First-principles data

According to PBEsol+U, NbZrO₄ [I4₁md] has a highest polar LO phonon frequency of 763 cm-1.

According to r²SCAN, Rb₂HPO₄·2H₂O [P2₁/c] has a highest polar LO phonon frequency of 3409 cm-1.

At the r²SCAN level, P₂Te₃O₁₁ [P2₁/c] shows a highest polar LO phonon frequency of 1172 cm-1.

According to r²SCAN and HSE06, VBaTeO₆ [P-31c] has a highest polar LO phonon frequency of 723 cm-1.

According to r²SCAN, TaMnCoGa [F-43m] has a highest polar LO phonon frequency of 315 cm-1.

According to r²SCAN, CuBSeS [Cc] has a highest polar LO phonon frequency of 649 cm-1.

According to r²SCAN, CsTi₃O₁₉P₅ [Cm] has a highest polar LO phonon frequency of 1266 cm-1.

According to r²SCAN, BiLuBa₂O₆ [R-3] has a highest polar LO phonon frequency of 647 cm-1.